First-principles data

formula & system & functional & remark & result \\
\hline
vitreous Al3O3N & one Ne atom, at one cell's bottleneck, centred 1.84 Å from the nearest atom of the undisturbed glass, closest contact Ne to Al 2.04 Å & r2SCAN+rVV10 & not checked against measurements; a learned potential made the glass; bonds of the glass change; what the saddle joins is unconfirmed; the barrier is only a lower bound for its path & overall permeation barrier along the optimal minimum-energy path (MEP) through the glass, referenced to the isolated gas species 2.94 eV; activation energy for diffusion, from the most stable site to the top of the easiest path through the glass 2.34 eV; ZPE-corrected minus uncorrected permeation barrier 0.05 eV \\
hydrogenated amorphous silicon carbon nitride (SiCN:H) with 21 at.% H (model composition Si46N32C26H28) & one HCl molecule, at one cell's bottleneck, in a ring of 10 Si, 6 C and 4 N atoms, centred 1.77 Å from the nearest atom of the undisturbed glass, closest contact H to H 1.42 Å & rev-vdW-DF2 on r2SCAN+rVV10 geometries & not checked against measurements; the glass is a bond-switching model; for the intact gas, which may also react with the glass & overall permeation barrier along the optimal minimum-energy path (MEP) through the glass, referenced to the isolated gas species 0.90 eV \\
amorphous TiSi2O6 & one NO molecule, at one cell's bottleneck, in a ring of 3 Ti, 4 Si and 7 O atoms, centred 2.12 Å from the nearest atom of the undisturbed glass, closest contact O to O 2.47 Å & rev-vdW-DF2 on r2SCAN+rVV10 geometries & not checked against measurements; a learned potential made the glass; the search can miss sites where the gas takes an electron or reacts; the top is approximate, as no saddle converged & overall permeation barrier along the optimal minimum-energy path (MEP) through the glass, referenced to the isolated gas species 0.98 eV; activation energy for diffusion, from the most stable site to the top of the easiest path through the glass 1.37 eV \\
amorphous Al2SiO5 & one Kr atom, at one cell's bottleneck, in a ring of 3 Al, 4 Si and 7 O atoms, centred 0.95 Å from the nearest atom of the undisturbed glass, closest contact Kr to Al 2.56 Å & r2SCAN+rVV10 & not checked against measurements; a learned potential made the glass; bonds of the glass change & overall permeation barrier along the optimal minimum-energy path (MEP) through the glass, referenced to the isolated gas species 3.31 eV; activation energy for diffusion, from the most stable site to the top of the easiest path through the glass 3.53 eV; ZPE-corrected minus uncorrected permeation barrier 0.02 eV \\
vitreous ZnSnO3 & one H2 molecule & PBE0-D3(BJ) on r2SCAN+rVV10 geometries & not checked against measurements; a learned potential made the glass; for the intact gas, which may also react with the glass; in some cells one of the path's saddles is unconfirmed, so the barrier may be too low, or a lower path may be missing, or the gas reacts beyond the saddle, or the energy may include a settling of the glass & median permeation barrier over 3 cells (highest point on the lowest-barrier path through the glass, relative to the free gas) 1.58 eV \\
OSG network (SiCOH) of composition Si22C22O33H66 with as many CH3 groups as silicon atoms & one NO molecule, at one cell's bottleneck, centred 1.57 Å from the nearest atom of the undisturbed glass, closest contact N to H 2.27 Å & r2SCAN on r2SCAN+rVV10 geometries & not checked against measurements; the glass is a bond-switching model; the search can miss sites where the gas takes an electron or reacts; what the saddle joins is unconfirmed; the top is approximate, as no saddle converged & overall permeation barrier along the optimal minimum-energy path (MEP) through the glass, referenced to the isolated gas species 0.52 eV; activation energy for diffusion, from the most stable site to the top of the easiest path through the glass 0.55 eV \\
amorphous Si44O66 (SiOₓ, x = 1.5) & one He atom, at one cell's bottleneck, in a ring of 10 Si and 9 O atoms, centred 2.55 Å from the nearest atom of the undisturbed glass, closest contact He to O 2.58 Å & rev-vdW-DF2 on r2SCAN+rVV10 geometries & not checked against measurements; the glass is a bond-switching model & overall permeation barrier along the optimal minimum-energy path (MEP) through the glass, referenced to the isolated gas species 0.04 eV; activation energy for diffusion, from the most stable site to the top of the easiest path through the glass 0.08 eV \\
vitreous SnO2 & one triplet O2 molecule, at one cell's bottleneck, in a ring of 5 Sn and 5 O atoms, centred 1.64 Å from the nearest atom of the undisturbed glass, closest contact O to O 2.04 Å & r2SCAN+rVV10 & not checked against measurements; a learned potential made the glass; the search can miss sites where the gas takes an electron or reacts; the gas is partly an ion, which semilocal DFT favours; some of the gas's spin passes to the glass; a lower path may be missing & overall permeation barrier along the optimal minimum-energy path (MEP) through the glass, referenced to the isolated gas species 3.67 eV; activation energy for diffusion, from the most stable site to the top of the easiest path through the glass 2.68 eV; ZPE-corrected minus uncorrected permeation barrier 0.06 eV \\